DFT-HSE06 predicts that a pair made of La at the Hf position and Ta at the Hf position (LaHf–TaHf) in ferroelectric orthorhombic hafnia (charge -3, spin 1/2, about C1 symmetry, nucleus: Ta with 6 O at 2.00 to 2.39 Å and 1 Hf at 2.93 Å, part of the defect and with the most spin) (remark: the electron may be partly the host's own) has an atomic spin population (Voronoi partitioning) of 0.568 electrons, an atomic s spin population ρs (PAW sphere) of 0.093 electrons, a p-orbital spin population in the atom's PAW sphere of 0.001 electrons, a d-orbital spin population in the atom's PAW sphere of 0.517 electrons and a f component of the site's PAW-sphere spin magnetisation of 0.001 electrons.

PBEsol on HSE06 geometries predicts that vanadium (V, which isn't a vacancy) on Si's site next to a vacancy of C in 4H-SiC in P63mc (4H polytype, charge 0, spin 1/2, on the hexagonal site of C and the hexagonal site of Si, about Cs symmetry, nucleus: V with 3 C at 2.05 Å, part of the defect and with the most spin) has an atomic spin population (Voronoi partitioning) of 0.838 electrons.

PBEsol on HSE06 geometries predicts that a pair made of Y at the La position and a native O interstitial (Y_La–O_i) in hexagonal lanthana in No. 164 (charge -1, spin 1/2, about Cs symmetry, nucleus: La with 7 O at 2.28 to 2.77 Å, 4.65 Å from the atom with the most spin) (remark: this charge is never the stable one) has an atomic spin population (Voronoi partitioning) of 0.003 electrons.

PBEsol on HSE06 geometries predicts that F on O's site next to W on Hf's site in HfZrO4 in Pc (polar orthorhombic phase, Hf and Zr in alternate (001) planes, charge +1, spin 1, on the O site with 2 Hf and 1 Zr at a mean 2.11 Å, about C1 symmetry, nucleus: Zr with 7 O at 2.03 to 2.29 Å, 3.38 Å from the atom with the most spin) has an atomic spin population (Voronoi partitioning) of 0.010 electrons.

DFT-HSE06 gives Hf on Al's site next to S on N's site in wurtzite AlN in P63mc (charge 0, spin 1, about C3v symmetry, nucleus: Al with 4 N at 1.84 to 1.91 Å, 3.2 Å from the atom with the most spin, mean of 6 alike) an atomic spin population (Voronoi partitioning) of 0.031 electrons, an atomic s spin population ρs (PAW sphere) of 0.001 electrons, a p-orbital spin population in the atom's PAW sphere of 0.003 electrons and a d-orbital spin population in the atom's PAW sphere of 0.004 electrons.

r²SCAN on HSE06 geometries gives C on O's site next to Y on Zr's site in monoclinic ZrO2 in P21/c (charge 0, spin 1/2, on the O site with 3 Zr at a mean 2.09 Å, about C1 symmetry, nucleus: C with 1 O at 1.44 Å, 2 Zr at 2.15 to 2.25 Å and 1 Y at 2.87 Å, part of the defect and with the most spin) an atomic spin population (Voronoi partitioning) of 0.696 electrons.

r²SCAN on HSE06 geometries gives a pair made of Al at the Y position and Hf at the Y position (AlY–HfY) in bixbyite yttria (charge 0, spin 1/2, on the Y site with 6 O at a mean 2.28 Å and the Y site with 6 O at a mean 2.28 Å, about C1 symmetry, nucleus: Y with 6 O at 2.30 to 2.36 Å, 3.77 Å from the atom with the most spin) an atomic spin population (Voronoi partitioning) of 0.152 electrons.

r²SCAN on HSE06 geometries gives Mn at the Si position (MnSi) in zincblende SiGe (an ordered alloy, charge -2, spin 5/2, about Td symmetry, nucleus: Si with 4 Ge at 2.37 to 2.41 Å, 3.94 Å from the atom with the most spin, mean of 12 alike) (remark: a mean over unlike nuclei or directions) an atomic spin population (Voronoi partitioning) of 0.018 electrons.